Q: What does rev-vdW-DF2 give for an ordered monolayer of the carboxylic acid C12H25NO2 (R-COOH → RCOO* + ½ H2, R = 11-aminoundecyl) on bare Ir(111) (4.49 molecules per nm², 2 per cell) (remark: this kind of calculation missed its lab check; such changes were mostly too negative)?
A: The change in work function on coating is -2.36 eV.

Q: What does optB88-vdW on rev-vdW-DF2 geometries give for an ordered monolayer of the carboxylic acid C13H23F3O2 (R-COOH → RCOO* + ½ H2, R = 12,12,12-trifluorododecyl) on clean Cu(100) (molecular coverage 3.94 nm⁻², 1 per periodic cell) (remark: this kind of calculation missed its lab check; such changes were mostly too negative; noisy by about 0.05 eV)?
A: The change in work function on coating is 0.41 eV.